Computed values

LDA predicts that a (10-10) film of Mn2AlO6 (manganese aluminum oxide) (thickness ≈ 8 Å, indices referred to the ordered cell, Cr substituted for the outermost Mn) has an electron affinity of 6.81 eV.
GGA-PBEsol gives rhombohedral BeCd4SSe4 (11-20) (space group R3m) (8.2 Å thick film) an electron affinity of 4.21 eV.